atomic Cl adsorbed on Si-terminated Mo3Si(110) precovered with 14.8 N per nm², 1.35 nm² cell by rev-vdW-DF2 (remark: the surface itself rearranges; the layer rearranges into a lower form than its reference; the layer has a lower arrangement that the search missed; may include a further rebuilding of the surface) → shortest Cl–Si bond length between adsorbate and surface 2.10 Å
atomic Cl adsorbed on Si-terminated MnP-type RhSi(011) (axes b < a < c) precovered with 12.6 Si per nm², 1.58 nm² surface supercell by rev-vdW-DF2 (remark: the surface itself rearranges; the search may have missed a lower arrangement of the layer) → shortest Cl–Si bond length between adsorbate and surface 2.10 Å